First-principles data

Q: What does transition-state theory on rev-vdW-DF2//r2SCAN+rVV10 give for the reaction O-WCl4* + H2S → O-WCl3(SH)* + HCl (co-reactant's ligand exchange; following O-H* + WCl5 → O-WCl4* + HCl; the grafted W is bonded to one O and one OH of the surface) on α-cristobalite SiO2(101) with 4.9 single silanols per nm² (1.63 nm² cell) (remark: r2SCAN+rVV10 missed its lab check on barriers; the products lie above the transition state; the saddle may be that of another motion)?
A: The log10(k/s⁻¹) from the adsorbed state at 300 °C is 6.8 and the log10(k/s⁻¹) from the adsorbed state at 400 °C is 7.8.

Q: What does transition-state theory on HSE06-D3(BJ)//r2SCAN+rVV10 with a CCSD(T) cluster correction give for the etch step (*N)2(*NH)Si(CH3) + HF(g) + H2O(g) → (*N)2SiF(CH3)···*NH2 + H2O(g) (HF adding across the Si-N back bond (to *NH), with H2O as the proton's relay) on (0001) surface of β-Si₃N₄ terminated by NH₂ (6.0 nm⁻²) and NH (6.0 nm⁻²) (1.50 nm² slab model) (remark: r2SCAN+rVV10 missed its lab check on barriers; a proton is already shared or passed in the adsorbed state; the products lie above the transition state)?
A: The log10(k/s⁻¹) for barrier crossing from the adsorbed state at 25 °C is -11.3, the log10(k/s⁻¹) for barrier crossing from the adsorbed state at 250 °C is -1.5 and the log10(k/s⁻¹) for barrier crossing from the adsorbed state at 600 °C is 3.7.

Q: What does transition-state theory on RPBE//r2SCAN+rVV10 give for the etch step (*Ge)SiCl3 + Cl(g) → *Ge• + SiCl4(g) (Cl• breaking the last Si-Ge back bond, from the Si side; once the site has reacted with 2 Cl2) on Si₀.₅Ge₀.₅(100) (2×1) reconstruction with one Cl on each atom of the dimers (at a site where one Si atom starts bonded to Cl at 2.07, Cl at 2.07, Cl at 2.09, Cl at 2.68, Ge at 2.55 Å, 1.22 nm² cell) (remark: r2SCAN+rVV10 missed its lab check on barriers; includes the strain of a crowded layer; one random arrangement of the alloy; semilocal DFT tends to lower or remove radicals' barriers)?
A: The log10(k/s⁻¹) from the adsorbed state at 25 °C is 4.8 and the log10(k/s⁻¹) from the adsorbed state at 250 °C is 8.1.

Q: What does transition-state theory on HSE06-D3(BJ)//r2SCAN+rVV10 give for the reaction Si-H* + GaEt3 → Si-Et* + GaHEt2 (ligand's swap with surface hydrogen) on (2×1) dimer reconstruction of silicon (100) bearing one chemisorbed hydrogen atom on each dimer atom (lateral cell size 1.18 nm²) (remark: not checked against measurements)?
A: The log10(k/s⁻¹) from the adsorbed state at 100 °C is -4.1, the log10(k/s⁻¹) from the adsorbed state at 200 °C is -0.8, the log10(k/s⁻¹) from the adsorbed state at 300 °C is 1.4 and the log10(k/s⁻¹) from the adsorbed state at 400 °C is 2.9.

Task: estimate the transition-state theory on RPBE//r2SCAN+rVV10 result for the reaction CoCp(CO)2 → Co(C5H5)(CO)* + CO* (dissociative adsorption) on clean Ta(110) (lateral cell area of 1.23 nm²) (remark: r2SCAN+rVV10 missed its lab check on barriers; a structure isn't fully relaxed).
Answer: log10(k/s⁻¹) from the adsorbed state at 100 °C 9.1, log10(k/s⁻¹) from the adsorbed state at 200 °C 10.0, log10(k/s⁻¹) from the adsorbed state at 300 °C 10.5 and log10(k/s⁻¹) from the adsorbed state at 400 °C 10.9

Task: estimate the transition-state theory on RPBE//r2SCAN+rVV10 result for the reaction SiH3* → SiH2* + H* (further dissociation; following SiH4 → SiH3* + H*; the grafted Si is bonded to three Cu of the surface) on clean Cu(111) (lateral cell area of 0.88 nm²) (remark: not checked against measurements).
Answer: common logarithm of the reaction rate constant over the barrier (s⁻¹) at T = 100 °C 6.7, common logarithm of the reaction rate constant over the barrier (s⁻¹) at T = 200 °C 7.9, common logarithm of the reaction rate constant over the barrier (s⁻¹) at T = 300 °C 8.7 and common logarithm of the reaction rate constant over the barrier (s⁻¹) at T = 400 °C 9.3

Task: estimate the transition-state theory on RPBE//r2SCAN+rVV10 result for the reaction O-H* + AlMe2Cl → O-AlMeCl* + CH4 (first ligand exchange) on amorphous HfO2 with 6.7 OH per nm² (1.19 nm² cell) (remark: r2SCAN+rVV10 missed its lab check on barriers; one patch of a glass that a learned potential made; other bonds change too).
Answer: log10(k/s⁻¹) from the adsorbed state at 100 °C 3.2, log10(k/s⁻¹) from the adsorbed state at 200 °C 5.2, log10(k/s⁻¹) from the adsorbed state at 300 °C 6.5 and log10(k/s⁻¹) from the adsorbed state at 400 °C 7.4

Q: What does transition-state theory on rev-vdW-DF2//r2SCAN+rVV10 give for the etch step *RuCl + *Cl → RuCl2(g) (the Ru is an adatom, and takes Cl from the terrace) on RuAl(110) at a terrace Cl density of 1.0 per nm² (A = 1.00 nm² per surface cell) (remark: not checked against measurements; a higher saddle may lie on the way; a lower path may exist; its electronic state is in doubt; r2SCAN+rVV10's magnetism here may be an artefact; the products lie above the transition state)?
A: The log10(k [s⁻¹]) of the activated step at 25 °C is -1.3, the log10(k [s⁻¹]) of the activated step at 250 °C is 4.6 and the log10(k [s⁻¹]) of the activated step at 600 °C is 7.7.

Task: estimate the transition-state theory on r2SCAN+rVV10 result for the reaction O-AlEt2* + O3 → O-AlEt(CH2CH2-OOOH)* (oxidant's insertion; following O-H* + AlEt3 → O-AlEt2* + C2H6; the grafted Al is bonded to one O and one OH of the surface) on hydroxylated α-Al₂O₃(0001) with 15.3 bridging OH/nm² (lateral cell area of 1.37 nm²) (remark: not checked against measurements; a barrierless path may exist; a lower path may exist; its electronic state is in doubt; one determinant describes ozone poorly).
Answer: log10(k/s⁻¹) from the adsorbed state at 100 °C 10.6, log10(k/s⁻¹) from the adsorbed state at 200 °C 10.9, log10(k/s⁻¹) from the adsorbed state at 300 °C 11.0 and log10(k/s⁻¹) from the adsorbed state at 400 °C 11.2